DFT results

According to r2SCAN meta-GGA, Cu5Sn (space group P2/m) (remark: doubtful: the k-mesh, or the interpolation on it, may be too coarse) has an a of 3.903 Å, a lattice parameter b of 3.894 Å and a unit cell dimension c of 5.543 Å.